First-principles data

When AlHF adsorbed on Al/Ni-terminated NiAl(110) is calculated with RPBE//rev-vdW-DF2 (remark: the same calculation in rev-vdW-DF2 missed its lab check), the ΔEf vs. Al(s) and HF(g) is -1.88 eV.
We ran RPBE//rev-vdW-DF2 on the C2/Ru(10-11) adsorption system (remark: the same calculation in rev-vdW-DF2 missed its lab check) and found that its formation energy relative to CH4(g) and H2(g) is 3.27 eV.
When Cp adsorbed on Rh(111) precovered with 9.9 O per nm² (1.01 nm² cell) is calculated with RPBE//rev-vdW-DF2 (remark: the same calculation in rev-vdW-DF2 missed its lab check on clean surfaces; the search may have missed a lower arrangement of the layer), the formation energy relative to CH4(g) and H2(g) is 7.29 eV and the change in adsorption energy relative to the clean surface (positive = weaker binding) is 1.75 eV.
We ran r²SCAN+rVV10//rev-vdW-DF2 on the CC(O)CHCO/Co(0001) adsorption system (remark: the same calculation in rev-vdW-DF2 missed its lab check) and found that its formation energy relative to CH4(g), H2O(g) and H2(g) is 7.26 eV.
We ran r²SCAN+rVV10//rev-vdW-DF2 on SiH2CH3 on CsCl-type RuSi(110) terminated by both Ru and Si (remark: the same calculation in rev-vdW-DF2 missed its lab check) and found that its formation energy relative to CH4(g), SiH4(g) and H2(g) is -1.26 eV.
When MoO2(NH3)Br2* on the Mo/N-terminated β-Mo2N(001) surface is calculated with rev-vdW-DF2 (remark: this method missed its lab check), the ΔE_form, energy zero set by solid Mo and HBr, NH3, H2O and H2 gases is -7.25 eV.
When CCHCHCC adsorbed on Sc/Si-terminated ScSi(010) (axes c < a < b) is calculated with optB88-vdW//rev-vdW-DF2 (remark: the same calculation in rev-vdW-DF2 missed its lab check), the formation energy relative to CH4(g) and H2(g) is 6.62 eV.
We ran RPBE//rev-vdW-DF2 on the CH2C/Cu(111) adsorption system (remark: the same calculation in rev-vdW-DF2 missed its lab check) and found that its formation energy relative to CH4(g) and H2(g) is 3.96 eV.
When cyclo-CCCHCHCCCHCH/IrAl(110) (Al/Ir termination) is calculated with optB88-vdW//rev-vdW-DF2 (remark: the same calculation in rev-vdW-DF2 missed its lab check), the formation energy relative to CH4(g) and H2(g) is 10.22 eV.
We ran optB88-vdW//rev-vdW-DF2 on the CHCC/Ni(111) adsorption system (remark: the same calculation in rev-vdW-DF2 missed its lab check) and found that its formation energy relative to CH4(g) and H2(g) is 4.43 eV.
When CCCHCCF2 adsorbed on Al-terminated theta-CuAl2(001) is calculated with rev-vdW-DF2 (remark: this method missed its lab check), the formation energy relative to CH4(g), HF(g) and H2(g) is 7.92 eV.
We ran DD-PBE0 on F interstitial in an amorphous Ga-Zn mixed oxide (Ga:Zn = 1:5 by moles of metal) (at a site where it rests at charge -1 as a fluoride ion, with F bonded to Ga at 1.99 Å, Zn at 2.05 Å, Zn at 2.27 Å, Fermi level at the conduction band minimum, against ½F2) (remark: a learned potential made the glass; not checked against measurements; one site in one model) and found that its ΔEf (charge -1) is -4.05 eV.
When Al* on Mo(321) with 5.4 pre-adsorbed Al* per nm² (1.11 nm² cell) is calculated with RPBE//rev-vdW-DF2 (remark: the same calculation in rev-vdW-DF2 missed its lab check on clean surfaces), the formation energy relative to Al(s) is -0.47 eV and the change in adsorption energy relative to the clean surface (positive = weaker binding) is 0.63 eV.
We ran r²SCAN+rVV10//rev-vdW-DF2 on SiCl2SiCl3/Mo3Si(110) (Si-terminated) (remark: the same calculation in rev-vdW-DF2 missed its lab check) and found that its formation energy relative to HCl(g), SiH4(g) and H2(g) is -5.78 eV.
We ran HISS on a self-trapped hole center in the peroxide configuration (q = +2) in a low-density (4.75 g/cm³) a-InGaZnO4 model (on atoms within a few Å of an O site at the top of the valence band, originally bonded to Ga at 1.85 Å, Zn at 1.99 Å, In at 2.07 Å, Fermi level at the conduction band minimum, against the perfect film) (remark: a learned potential made the glass; not checked against measurements, and a related check on crystals missed; one site in one model) and found that its ΔEf (charge +2) is 4.55 eV.
We ran optB88-vdW//rev-vdW-DF2 on SiH2Br/TaSi2(10-12) (Si-terminated) (remark: the same calculation in rev-vdW-DF2 missed its lab check) and found that its formation energy relative to SiH4(g), HBr(g) and H2(g) is -1.63 eV.
When a substitutional fluorine impurity (F_O) in amorphous In-Ga-Zn-O of composition In:Ga:Zn = 1:3:2 (at an O site originally bonded to Ga at 1.82 Å, Ga at 1.83 Å, Zn at 1.99 Å, Fermi level at the conduction band minimum, against ½F2 and ½O2) is calculated with r2SCAN (remark: a learned potential made the glass; not checked against measurements; one site in one model), the ΔEf (charge +1) is -0.20 eV.
When interstitial O in a non-crystalline In-Ga-Zn mixed oxide (In:Ga:Zn = 3:2:1 by moles of metal) (at a site where it rests at charge 0 as a peroxide ion, with O bonded to Zn at 2.10 Å, In at 2.13 Å, In at 2.37 Å, and O bonded to Ga at 2.08 Å, In at 2.27 Å, In at 2.58 Å, Fermi level at the conduction band minimum, against ½O2) is calculated with r2SCAN (remark: a learned potential made the glass; not checked against measurements, and a related check on crystals missed; a single hole may be bound too weakly; one site in one model), the ΔEf (charge -1) is 0.54 eV.
We ran rev-vdW-DF2 on Si-terminated hexagonal MoSi2(10-11) with adsorbed SiICH3 (remark: this method missed its lab check) and found that its reaction energy of formation from gaseous CH4, SiH4, HI and H2 is -1.72 eV.
We ran HSE06 (relaxed in HSE06) on one added water molecule (whole or as two hydroxyls) in amorphous In-Zn oxide (In:Zn = 1:2) (at a site beside a void where it rests at charge 0 as two hydroxyls, with O bonded to Zn at 1.95 Å, In at 2.19 Å, Zn at 2.29 Å, and O bonded to Zn at 1.96 Å, Zn at 1.98 Å, Zn at 2.46 Å, Fermi level at the conduction band minimum, against water vapour) (remark: a learned potential made the glass; not checked against measurements, and a related check on crystals missed; without dispersion; one site in one model) and found that its ΔEf (charge 0) is -0.74 eV.
We ran r2SCAN on the F_O defect in a-In-Ga-O (In/Ga = 1/1) (mean over sites, Fermi level at the conduction band minimum, against ½F2 and ½O2) (remark: a learned potential made the glass; not checked against measurements; some sites trap no further electrons; some of its traps are shallow in r2SCAN, and may ionise in a larger cell) and found that its ΔEf (charge -1) is 1.01 eV.
When interstitial O in a non-crystalline In-Ga-Zn mixed oxide (In:Ga:Zn = 1:3:6 by moles of metal) (mean over sites, Fermi level at the conduction band minimum, against ½O2) is calculated with r2SCAN (remark: a learned potential made the glass; not checked against measurements, and a related check on crystals missed), the ΔEf (charge 0) is 0.77 eV and the ΔEf (charge -2) is -1.18 eV.
When the N_O defect in a-Ga-Zn-O (Ga/Zn = 1/1) (at an O site originally bonded to Ga at 1.84 Å, Ga at 1.86 Å, Zn at 1.94 Å, Fermi level at the conduction band minimum, against ½N2 and ½O2) is calculated with HISS (remark: a learned potential made the glass; not checked against measurements, and a related check on crystals missed; one site in one model), the ΔEf (charge +1) is 6.68 eV and the ΔEf (charge -1) is 3.50 eV.
When O-vacancy defect near the interface of an amorphous Al2O3 film on amorphous In3GaZn2O8 (0.6 Å into the amorphous In3GaZn2O8 from interface 2, at a site bonded to 1 Al + 1 Ga + 1 In, Fermi level at the VBM of amorphous In3GaZn2O8, against O2 molecules) is calculated with HISS (remark: one site in one model; not converged with the cell's size; a lower structure may be missing; not checked against measurements), the ΔEf, charge state +2 is -1.23 eV.